Computed values

We ran r2SCAN+rVV10 on the (110) face of double perovskite Cs2LiLuCl6 (half a layer of Cl termination above Cs2LiLuCl2) and found that its outward relaxation of surface Cl atoms relative to the slab center is -0.04 angstrom.